At the GGA-PBEsol level, a (11-20)-oriented slab of IrRhNi2Al4 (about 8 Å thick ({110} on the underlying cubic axes), with Ag for the outermost Al) shows an E_vac − E_F of 4.89 eV. At the r²SCAN level, a (0001)-oriented slab of TaNi3 (about 13 Å thick, with Fe for the outermost Ni) shows an E_vac − E_F of 5.36 eV. At the r2SCAN+SOC level, the (110) surface of MgZr2Mo in P4/mmm (4.8 Å film) shows an E_vac − E_F of 3.83 eV. At the HSE12s level, the (10-10) surface of ScPt3Al2 in P63/mmc (7.4 Å film) shows an E_vac − E_F of 4.52 eV.